First-principles data

Within PBEsol, GaAlN₂ (space group P3m1, no. 156) is found to have a theoretical band gap of 2.63 eV.

Within PBEsol, a sheet of cobaltous bromide (CoBr₂) (+2.4% uniaxial strain along a shortest lattice vector) is found to have a theoretical band gap of 0.00 eV.